Mo2WNb3(010) surface (Cm), 9.6-Å-thick slab
functional: GGA-PBEsol
surface formation energy: 3.5 J/m²

Ni8CoFe3 (Cmmm), neutral iron antisite on the nickel site (site 1 of 3), supercell size: 24 atoms, reference: pure elements
functional: r²SCAN
E_form: 0.4 eV